First-principles data

r2SCAN predicts that the S-Sr pair (S_O–Sr_Hf) in baddeleyite-type hafnium oxide (charge-state-specific ground-state geometry) (remark: not checked against measurements) has a lowest principal value of the force dipole tensor at defect charge q = 0 (positive when it dilates the crystal) of 10.9 eV, a median of the three elastic dipole tensor eigenvalues for the defect with charge 0 (positive when the crystal tends to expand) of 23.8 eV and an elastic dipole tensor, max. principal value (q = 0, > 0 for expansion) of 31.4 eV.